Simulation summary

- F12Fe3MnSn2 (space group C2, monoclinic): DFT-r2SCAN (remark: doubtful: the cell and its end members may not have kept one structure) excess enthalpy over a mechanical mixture of P-31m Mn2SnF6 and P-31m Fe2SnF6 -8.520 meV atom⁻¹